Simulation summary

Calculations on Ag2ZnMg3F10 (Cm, #8) with DFT (PBEsol) yield a ΔEf of -2.59 eV per atom.

With DFT (PBEsol), we obtain for AlGaBSb3 (Cm, #8) a ΔEf of 0.16 eV per atom.

With DFT (r2SCAN), we obtain for Al5Ni4Nb (P4/mmm, #123) a ΔEf of -0.62 eV per atom.

Calculations on In3Pd7 (C2/m, #12) with hybrid DFT (HSE06) (remark: doubtful: it includes the strain energy of another functional's geometry) yield a ΔEf of -0.69 eV per atom.

With MS-B86bl, we obtain for Sn5GaMg4 (P4/mmm, #123) (remark: doubtful: it includes the strain energy of another functional's geometry) a ΔEf of -0.13 eV per atom.

Calculations on Ta5MoN6 (P-6) with hybrid DFT (HSE06) yield a ΔEf of -1.08 eV per atom.

Calculations on AlCuTi2 (P21/m, #11) with DFT (r2SCAN) yield a ΔEf of -0.22 eV per atom.

With hybrid DFT (HSE06), we obtain for VNb3Sr5O15 (P3m1, #156) a ΔEf of -3.02 eV per atom.